First-principles data

r2SCAN meta-GGA gives ScRbCl2F2 [P4/mmm, #123] a density of 2.83 g/cm³.

r2SCAN meta-GGA predicts that SnPbLi2S4 [I-42m, #121] has a density of 4.35 g/cm³, a signed distance to the hull of all other phases (positive above) of 12 meV atom⁻¹ and an atomisation energy per atom of 3.57 eV atom⁻¹.

r2SCAN+rVV10 gives GaHgTl2Te5 [Imm2, #44] a density of 7.34 g/cm³, a signed distance to the hull of all other phases (positive above) of 66 meV atom⁻¹, an atomisation energy per atom of 2.57 eV atom⁻¹ and a DOS at the Fermi level of 0.12 per eV per atom.

r2SCAN+rVV10 gives K4Po2Te [R-3m, #166] a density of 3.73 g/cm³, a signed distance to the hull of all other phases (positive above) of 65 meV atom⁻¹ and an atomisation energy per atom of 2.54 eV atom⁻¹.